Computed values

AlPdPt<sub>2</sub> (Fmmm) by r2SCAN → absorption of a small sphere in water (400 to 700 nm) 13 μm²/μm³, absorption of a small sphere in water (700 to 1350 nm) 5.0 μm²/μm³
Cs<sub>4</sub>CuGe<sub>2</sub>O<sub>7</sub> (P-1) by r2SCAN+U → volume 22 Å³/atom
AgPd5Se8 (F-43m) by r2SCAN → colour CIELAB (L*) 78, colour CIELAB (a*) 1, colour CIELAB (b*) -1, colour CIELAB (C*) 2
BaFO<sub>2</sub> (Cm) by r2SCAN → gap slope with pressure -128 meV/GPa, theoretical gap slope with log volume 3.31 eV, theoretical least direct gap slope with log volume 4.11 eV, log moment slope with log volume 0.08, hydrostatic bulk modulus 25.8 GPa
C<sub>22</sub>H<sub>18</sub>CuLu<sub>2</sub>N<sub>2</sub>O<sub>18</sub> (P-1) by r2SCAN+rVV10 → electron density of states mass 8.7 m_e, effective density of conduction states at 300 K 6.4e+20 per cm³, distance to the next conduction band of its spin 0.52 eV, distance to the conduction bottom of the other spin 0.55 eV, hole mass 29 m_e, hole mass within layers 35 m_e
monoclinic RbCa2CeCl8 (P2/m) by r2SCAN+U → energy of formation -2.6 eV/atom
O<sub>2</sub>SSbY (P2<sub>1</sub>/m) by r2SCAN → nearest neighbours (Sb–O) 2.04 Å, nearest neighbours (Y–O) 2.28 Å, nearest neighbours (Y–S) 2.68 Å
NdPtSb (P6<sub>3</sub>mc) by r2SCAN → electrons per atom (filled shells, Sb 5p) 3.6, band centre from the Fermi level (filled shells, Sb 5p) -3.59 eV
C20H10ClFN2O (P-1) by r2SCAN+rVV10 → nearest neighbours (C–H) 1.08 Å, nearest neighbours (C–O) 1.22 Å, nearest neighbours (C–F) 1.34 Å, nearest neighbours (C–N) 1.34 Å, nearest neighbours (C–C) 1.36 Å, nearest neighbours (C–Cl) 1.73 Å
Na<sub>2</sub>Cu<sub>2</sub>Si<sub>4</sub>O<sub>11</sub>·2H<sub>2</sub>O (P-1) by r2SCAN+U → Curie Weiss temperature -33 K
Ba<sub>2</sub>O<sub>6</sub>SrTe (R-3) by r2SCAN shifted to the HSE06 gap → refractive index at 589 nm (across c) 1.90, refractive index at 589 nm (along c) 1.89
TiCuGaGe (P4/nmm) by r2SCAN → mean Bader charge (Ti) 1.31 e, mean Bader charge (Cu) -0.22 e, mean Bader charge (Ga) -0.33 e, mean Bader charge (Ge) -0.76 e
BaCl<sub>8</sub>Pu<sub>2</sub> (Cm) by r2SCAN+U → mean Bader basin volume (Ba) 27.4 Å³, mean Bader basin volume (Pu) 19.7 Å³, mean Bader basin volume (Cl) 27.9 Å³
Na<sub>2</sub>O<sub>3</sub>Pt (Fddd) by r2SCAN shifted to the HSE06 gap → refractive index at long wavelengths 2.19, electronic permittivity 4.77, refractive index at 589 nm 2.28, birefringence at long wavelengths 0.136, birefringence at 589 nm 0.160, Abbe number 16
NSc<sub>2</sub>Y (R-3m) by r2SCAN → volume 20 Å³/atom
Pm<sub>2</sub>Rb<sub>2</sub>S<sub>6</sub>U (C2/m) by r2SCAN+rVV10 → nearest neighbours (U–S) 2.73 Å, nearest neighbours (Pm–S) 2.82 Å, nearest neighbours (Rb–S) 3.34 Å